r²SCAN run on Co2NbNi [R-3m] finished: average net Bader charge per Nb atom = 1.24 e, average net Bader charge per Co atom = -0.41 e, average net Bader charge per Ni atom = -0.42 e
r²SCAN run on Co2MoZn [Fm-3m] finished: ε2^inter(3 eV) = 26, ε2^inter(5 eV) = 6.7